Calculated properties

Au3Ag2 (space group C2/m), at 2 GPa; GGA-PBEsol (remark: without LO-TO splitting); top optical phonon: 165 cm⁻¹
Ba$_2$Mg$_2$SiGe (space group #26); HSE06 hybrid DFT; calculated smallest direct gap: 0.399 eV; hole mass (harmonic mean over directions): 0.200 m_e